Compound  Functional  Remark  ΔE$_{rxn}$ (species adsorbed separately) [eV]
the reaction Al(C2H5)3I* → Al(C2H5)2I* + C2H5* on Al-terminated γ-TiAl(110)  rev-vdW-DF2  this method puts whole depositions too far uphill  -0.39